## millerite (NiS) (space group R3m), (11-20) surface, 4.7 Å film
PBEsol results
work function Φ: 5.16 eV